DFT results

compound & space group & case & theory & remark & result \\
\hline
FeSi-type RuSi & P213 & F on Si's site & r2SCAN & - & unpaired electron count at charge +1 0.0; unpaired electron count at charge 0 1; unpaired electron count at charge -1 0.0; local magnetic moment on the F atom in charge state 0, within its PAW sphere 0.03 μB \\
2-atom Rh cluster on bare β-Mo$_{2}$N(001) & - & lowest form found, unreacted with the surface & RPBE & the same calculation in r2SCAN+rVV10 missed its lab check; rests on an intact structure that is metastable against reacting with the surface & energy per atom to break the cluster up completely into isolated adatoms on the surface -0.40 eV; E_(N−1) + E$_{1}$ − E$_{N}$ (adsorbed clusters and isolated adatom) -0.80 eV; energy per atom above the bulk-metal reference 0.79 eV; average binding energy per atom of the supported cluster, free-atom reference (positive = bound) 4.19 eV \\
α-Al$_{2}$O$_{3}$ & R$\bar{3}$c, #167 & H interstitial paired with an O vacancy, charge -1, atom: Al with 1 H at 1.53 Å and 5 O at 1.87 to 2.01 Å, 1.5 Å from the defect & r2SCAN & - & ground-state q$_{Bader}$(Al) 2.46 e; shift in the QTAIM atomic charge of Al from its value in the defect-free crystal -0.05 e \\
Gd-substituted wurtzite AlN (8.33% cation-site substitution) & - & (0001) film at -1% biaxial strain, one quasi-random Al44Gd4N48 cell & LDA & not checked against measurements & cell parameter a 3.120 angstrom; lattice constant c 5.036 angstrom \\
polar orthorhombic (Pca21) HfO2 & - & (101) film at -1% biaxial strain, uniform polarization reversal through the tetragonal structure & r2SCAN & the same calculation in r2SCAN+rVV10 missed its lab check; real films switch at far lower fields & intrinsic coercive field from the maximum slope of the switching path, forward 18.7 MV/cm; intrinsic coercive field from max. dE/dP along the path, backward switching 18.4 MV/cm \\
layered hexagonal AlN co-doped with 8.33 cat% Zn and 8.33 cat% Si, held flat & - & clamped to the wurtzite phase's (0001) plane at -3% biaxial strain, one quasi-random Al40Zn4Si4N48 cell & PBEsol & not checked against measurements & energy relative to the wz film 650.8 meV per formula unit \\
initially bare Mo(110), after adsorbing 28.6 F per nm² & - & removal of one surface atom as MoF2(g), 0.84 nm² cell & RPBE//r2SCAN+rVV10 & not checked against measurements; a rebuilt layer, which a real surface needn't reach; an upper bound & removal energy of the most easily removed site found, with surface species providing any ligands 2.90 eV \\
AlOF in the amorphous phase & - & reaction Al(acac)3* → Al vacancy + Al(acac)3(g) at a top Al atom (originally bonded to 4 F and 2 O), in a rebuilt form of the surface, 1.39 nm² cell & HSE06-D3(BJ)//r2SCAN+rVV10 & not checked against measurements; a state may be metastable; crowded by its periodic images; one site of one small amorphous model & energy to desorb the etch product 3.18 eV \\
bare Co(0001) & - & surface Co atom (bonded to 9 Co, and to Al of the adsorbate; level with the adsorbate-free surface's top heavy atom; one of 3 alike) beside reacted AlMe2Cl (split into CH3Al (on Co), CH3 (on Co) and Cl (on Co)), coverage 1.19 per nm² & PBEsol ΔSCF on r2SCAN+rVV10 geometries & its lab check passed, but had no case like this; its calibration, in a metal, may not carry over; other products may be lower; about the mean of a spin-split line & binding energy of the Co 2p3/2 photoemission line (zero at the Fermi level, calibrated using one measured line) 778.19 eV \\
gas-phase ion-pair formation e⁻ + MoO2(acac) → MoO(acac)⁺ + O⁻ + e⁻ & - & acac: acetylacetonato & ωB97M-V//ωB97X-D3(BJ) & not checked against measurements & thermochemical onset at 0 K 11.37 eV \\
(001)-oriented anatase TiO$_{2}$/ZrO$_{2}$ superlattice & - & 3 and 1 cation planes in turn, stress-free, space group C2, the ideal anatase cell's axes a ≤ b & r2SCAN+rVV10 & not checked against measurements; its symmetry isn't settled & average a-axis polar displacement of titanium atoms 0.020 angstrom; mean Ti polar displacement ⟨u$_{b}$⟩ 0.020 angstrom; average Ti polar off-centering along c 0.000 angstrom \\
ZrO$_{2}$ + 6.25 at.% Ti (cation basis), orthorhombic Pbca, antipolar & - & clamped to the polar phase's (001) plane at +2% biaxial strain, in its own lowest orientation, one quasi-random Zr30Ti2O64 cell & r2SCAN+rVV10 & not checked against measurements & pseudocubic short-axis length 4.928 angstrom; intermediate edge length of the pseudocubic cell 5.141 angstrom; longest pseudocubic lattice parameter 5.370 angstrom \\